Simulation summary

At the DFT-PBE level, a neutral aluminum vacancy (V_Al) (next to 8 Al, 1 Nb and 3 Ti) in Al6NbTi (space group C2/m) (24-atom supercell) shows a density of states within about 0.4 eV of the Fermi level of 0.487 states/eV per atom. According to r2SCAN+SOC, boron incorporated on the carbon sublattice (B_C) in NbHfCN (space group R3m) (1 out of 7) has a density of states within about 0.4 eV of the Fermi level of 0.308 states/eV per atom. According to DFT-PBE, manganese incorporated on the niobium sublattice (Mn_Nb) in Nb2TaP3 (space group P-6m2) (1 out of 8) has a density of states within about 0.4 eV of the Fermi level of 0.327 states/eV per atom, a spin polarisation near the Fermi level of 14.50 %, a net spin moment of the cell of 1.411 μB and a largest spin moment on one atom of 1.836 μB. According to PBEsol+U, molybdenum mononitride (space group P6_3/mmc) has a density of states within about 0.4 eV of the Fermi level of 0.367 states/eV per atom.